Within PET-OMat-S (machine-learned potential), Ga substituting for Cd in MgCdZn2O4 (space group Amm2) (1 in 4) is found to have a substitution energy of -1.50 eV. Indium incorporated on the silicon sublattice (next to 3 Ge, 2 Si and 5 W) in GeSi5W3 (space group Fmm2, no. 42) (1 in 15) was studied in PBE (remark: doubtful: it includes the strain energy of another functional's geometry), where its substitution energy equals 2.29 eV. Within r²SCAN, Co substituting for Ni in Pt3NiAl4 (space group R3) (1 in 4) is found to have a substitution energy of 0.86 eV. Aluminum incorporated on the niobium sublattice in niobium tungsten telluride (NbWTe4) (space group P-6m2, no. 187) (1 in 4) was studied in rev-vdW-DF2, where its substitution energy equals 1.99 eV. Bismuth incorporated on the selenium sublattice (6-fold site) in a sheet of LiSbSe2 (1 in 16) was studied in PBEsol (remark: doubtful), where its substitution energy equals 2.08 eV. Hg substituting for Al (site 2 of 2) in TiNbRu4Al2 (space group P4/mmm) (1 in 8) was studied in LDA, where its substitution energy equals 3.16 eV. Within LDA, arsenic incorporated on the sulfur sublattice in MoSTe (space group P-3m1, no. 164) (under -0.8% of biaxial strain in the (0001) plane (on the ordered crystal's own axes), 1 in 8) (remark: doubtful: it includes the strain energy of another functional's geometry) is found to have a substitution energy of 1.58 eV. Mercury incorporated on the aluminum sublattice (next to 8 Al, 2 Nb and 2 Ta) in intermetallic TaNbAl6 (space group C2/m, no. 12) (1 in 36) was studied in r²SCAN (remark: doubtful: it includes the strain energy of another functional's geometry), where its substitution energy equals 1.59 eV. Within PET-OMat-S (machine-learned potential), P substituting for Se (next to 3 Mo) in TaMoSe4 (space group P-6m2) (1 in 16) (remark: doubtful: it includes the strain energy of another functional's geometry) is found to have a substitution energy of 1.08 eV. Within PET-MAD-S 1.6 (machine-learned potential), selenium incorporated on the phosphorus sublattice in hexagonal MoP (under +2% of biaxial strain in the (0001) plane, 1 in 18) is found to have a substitution energy of 1.33 eV. Within MACE-MPA-0 (machine-learned potential), tin incorporated on the niobium sublattice in NbS4Sb (space group P-6m2, no. 187) (1 in 4) (remark: doubtful: it includes the strain energy of another functional's geometry) is found to have a substitution energy of 2.87 eV. Within PBEsol, iodine incorporated on the selenium sublattice in orthorhombic FeSe2 (1 in 16) is found to have a substitution energy of 1.53 eV. Within LDA, germanium incorporated on the aluminum sublattice in gallium aluminum oxide (GaAlO3) (space group R3c, no. 161) (1 in 8) (remark: doubtful: it includes the strain energy of another functional's geometry) is found to have a substitution energy of 6.42 eV. Gallium incorporated on the tin sublattice in C6Si5Sn (space group R3, no. 146) (1 in 4) was studied in PET-OMat-S+D3(BJ) (machine-learned potential), where its substitution energy equals -0.56 eV. V substituting for Zr in Hf3ZrC4 (space group Pmmm) (1 in 4) was studied in r²SCAN, where its substitution energy equals 1.89 eV. Within PBEsol, scandium incorporated on the barium sublattice in barium iron niobium oxide (Ba2FeNbO6) (space group P4/mmm, no. 123) (1 in 6) (remark: not the ground state; doubtful) is found to have a substitution energy of 0.09 eV.